Computed values

optB88-vdW//rev-vdW-DF2 predicts that H2 adsorbed on Mo(111) (remark: the same calculation in rev-vdW-DF2 missed its lab check on binding energies) has an adsorption free energy in the harmonic approximation at 200 °C and 10 Pa of 0.76 eV, an adsorption free energy in the harmonic approximation at 300 °C and 10 Pa of 0.95 eV and an adsorption free energy in the harmonic approximation at 400 °C and 10 Pa of 1.14 eV.